Formula, Space group, Case, Method, Remark, Result
CoRhLu2C2, No. 47, -, MACE-MPA-0 (machine-learned potential), -, lowest ω_opt(Γ) (< 0 if imaginary) 24.15 cm⁻¹
CoNi3GeSi3, Pm, -, DFT-PBEsol, -, V/N 12.0 Å^3/atom
MoW2NbS8, No. 25, -, PBE+D3(BJ), -, "near-Fermi-level density of states (DOS, window half-width ≈ 0.4 eV) 0.240 states/eV per atom"
Mg2ScSe3F, No. 187, +3% biaxial strain in the (0001) plane, rSCAN, -, computed lowest direct band-gap energy E_dir 1.768 eV
BiLa2CaO6, No. 148, -, r2SCAN+rVV10, -, "near-Fermi-level density of states (DOS, window half-width ≈ 0.2 eV) 0.480 states/eV per atom"
TiSi2, No. 71, -, DFT-PBE, -, lowest ω_opt(Γ) (< 0 if imaginary) 200.8 cm⁻¹
ordered SrHf0.5Ti0.5O3, No. 87, -, DFT-PBEsol, without LO-TO splitting, top zone-centre optical mode 823 cm⁻¹
GeSiO3, No. 221, -, revPBE, -, Poisson's ratio (Voigt–Reuss–Hill average) 0.246; polycrystalline longitudinal sound velocity 8.329 km/s; S-wave velocity of the polycrystalline material 4.836 km/s; Debye temperature (elastic) 751.8 K
Mg2CdZn3O6, P3m1, -2.4% biaxial strain in the (11-20) plane, DFT-PBEsol, -, hole eff. mass (directional harmonic avg.) 1.120 m_0; total energy per atom referenced to zero strain 11.31 meV per atom; mean in-plane normal stress in the tension-positive convention -7.604 GPa
Ge3Se2O4, C2, -, DFT (LDA), doubtful: it includes the strain energy of another functional's geometry, ΔHf -1.17 eV atom⁻¹
FeB-type TiSi, -, -0.5% uniaxial strain along [010], PET-OMat-S (machine-learned potential), -, V/N 14.9 Å^3/atom
PbSnSr6O2, No. 225, on the lattice of Ca6SnPbO2, DFT-PBE, -, bulk modulus B0 95 GPa